Computed values

PET-MAD-S 1.6+D3(BJ) (machine-learned potential) gives monoclinic ordered Ga0.375Al0.625As (space group Cm) a volume of 22.5 A^3/atom.
GGA-PBEsol predicts that orthorhombic Si8C2SnGe5 (space group Fmm2) has a DOS within ~0.4 eV of EF of 0.168 states/eV per atom.
r²SCAN+rVV10 gives trigonal Mo4TiSSe9 (space group P3m1) a ΔEf of -0.68 eV/atom.
HSE predicts that tetragonal Na5CuO2Te (space group P4/mmm) (shear strain of +2.4% between the [100] and [001] directions) has a calculated lowest direct bandgap of 2.918 eV, a directionally averaged hole effective mass (harmonic mean) of 0.841 mₑ, an E_strain of 0.393 meV atom⁻¹ and a shear component of the stress tensor of 0.266 GPa.
r²SCAN predicts that tetragonal Ti2Ru4Ni2Al3Si (space group I4mm) has a volume of 13.1 A^3/atom.
rev-vdW-DF2 gives monoclinic TiMo2S6 (space group Cm) (+1% (100) biaxial strain) a DOS within ~0.2 eV of EF of 0.410 states/eV per atom, an E_strain of 1.185 meV atom⁻¹ and an average of the two in-plane principal stresses (tension taken as positive) of 1.139 GPa.
BLYP gives γ-Nb4N3 (remark: doubtful: it includes the strain energy of another functional's geometry) a ΔEf of -1.09 eV/atom.
r²SCANh gives cubic HfCrRuAl (space group F-43m) (+2.4% (111) biaxial strain) a largest on-site spin moment of 3.449 μB.